First-principles data

Task: estimate the PET-MAD-S 1.6 (machine-learned potential) result for Ag3Cu4Al3 (No. 156).
Answer: G_VRH 42.65 GPa, Young's modulus E in the Hill approximation 113.0 GPa, elastic modulus C11 165.3 GPa, elastic modulus C12 83.92 GPa, elastic modulus C13 71.47 GPa and elastic modulus C33 181.2 GPa

Task: estimate the DFT (PBE) result for hexagonal dicobalt germanide (No. 194) (under an applied pressure of 6 GPa).
Answer: D(E) averaged from about 0.2 eV below to about 0.2 eV above E_F 1.060 states/eV per atom

Q: What does HSE06@PBE give for Ba3ZrSn2O9 (No. 123) (under an applied pressure of 2 GPa)?
A: The calculated band gap is 3.28 eV.

Task: estimate the r²SCAN+D3(BJ) result for Sn3N4 (tritin tetranitride) (No. 220) (remark: doubtful).
Answer: hole eff. mass (directional harmonic avg.) 1.327 m₀